| formula | symmetry | case | method | net spin magnetic moment per cell [Bohr magnetons] | maximum atom-resolved spin moment [Bohr magnetons] |
|---|---|---|---|---|---|
| AgTaO3 | R-3c | neutral Ta vacancy, 40-atom cell | r2SCAN | 1 | 0.365 |